First-principles data

compound	space group	theory	result
Ga2AlAs2Sb	P3m1	PET-OMat-S (machine-learned potential)	elastic stiffness coefficient c$_{44}$ 29.75 GPa; Poisson's ratio ν$_H$ in the Hill approximation 0.245; empirical-model Hv 5.078 GPa; isotropic aggregate V$_P$ 4.601 km/s; v$_t$ (polycrystal) 2.672 km/s; Debye temperature from elastic wave velocities 299.0 K
HfZrTiN3	P3m1	PET-MAD-S 1.6 (machine-learned potential)	elastic stiffness coefficient c$_{44}$ 177.6 GPa; Poisson's ratio ν$_H$ in the Hill approximation 0.242
Cd$_2$Zn$_3$S$_4$Se	R3m, no. 160	PET-OMat-S+D3(BJ) (machine-learned potential)	elastic stiffness coefficient c$_{44}$ 19.07 GPa
MgCdZnO3	P-3m1	SevenNet-l3i5 (machine-learned potential)	elastic stiffness coefficient c$_{44}$ 52.23 GPa; Poisson's ratio ν$_H$ in the Hill approximation 0.338